First-principles data

According to ωB97M-V//ωB97X-D3(BJ), the gas-phase dissociative ionization e⁻ + SeH(OEt) → Se(OEt) + H⁺ + 2 e⁻ (remark: not checked against measurements) has a thermochemical onset at 0 K of 16.38 eV.
According to PBEsol on r2SCAN geometries, Zn on Ta's site in amorphous TaN (mean over sites) (remark: not checked against measurements; a learned potential made the glass; only 1 site gave a value; sites were chosen for an easy hop of the host's atom) has a migration barrier into a neighboring Ta vacancy of 0.12 eV.
According to LAK on r2SCAN geometries, a Zn atom (bonded to 4 O at 1.89 to 2.02 Å) in amorphous oxide with a metal composition of In:Ga:Zn = 1:1:4 (defect-free, quenched sample 1) (remark: such values missed their lab check; a learned potential made the glass) has an electric quadrupole interaction constant C_Q(⁶⁷Zn) of -17.5 MHz.
According to r2SCAN, an O atom (bonded to 1 In and 3 Zn; 3.08 Å from the defect) at an O vacancy holding two H (charge +2; as one H on metal and a hydroxyl; the missing O was bonded to 2 Ga and 1 Zn; nearest metals Ga at 1.7 Å, Zn at 1.9 Å, Ga at 2.5 Å, Ga at 3.1 Å and In at 3.5 Å) in amorphous oxide with a metal composition of In:Ga:Zn = 1:3:2 (remark: not checked against measurements; a learned potential made the glass; without the cell's charged background, about 0.2 eV higher per unit of positive charge; with the core hole its sign may differ) has an initial-state contribution to the O 1s binding energy shift from the average over O atoms in the defect-free film of -0.04 eV and an initial-state ΔBE(O 1s) vs. the same atom without the defect of -0.08 eV.